{"compound": "uncomplexed tin point defect in the polar HfO2 polymorph with μ(O) at −3 eV relative to its reference", "method": "hybrid DFT (HSE06)", "depth of the first electron [eV]": 1.21, "optical depth of the first electron [eV]": 2.52, "binding energy [eV]": 0.000}
{"compound": "threefold vacancy beside Ti in ZrO2 at Δμ(O) = −4 eV", "method": "VASP (PBEsol, Makov-Payne)", "depth of the first electron [eV]": 0.966, "relaxation energy of the first electron [eV]": 0.847, "optical depth of the first electron [eV]": 1.81, "correlation energy U [eV]": 0.293, "binding energy [eV]": 0.485}